DFT results

When a Zn atom (bonded to 4 O; 3.93 Å from the defect) (the higher in shift of 2 such) at an O vacancy holding one H (charge +1; as H on metal; the missing O was bonded to 1 In, 1 Ga and 2 Zn; nearest metals Zn at 1.6 Å, In at 2.2 Å, Zn at 2.6 Å, Ga at 3.1 Å and In at 3.4 Å) in InGaZnO₄ (amorphous, quench rate = 270 K/ps) is calculated with r²SCAN (remark: not checked against measurements; a learned potential made the glass; includes a lasting rearrangement of the glass; without the cell's charged background, about 0.2 eV higher per unit of positive charge; with the core hole its sign may differ), the Zn 1s XPS binding energy shift (initial-state approximation) referenced to the mean of all Zn sites in the defect-free film is -0.02 eV and the initial-state Zn 1s core-level shift (CLS) from the same atom's binding energy in the pristine structure is -0.18 eV.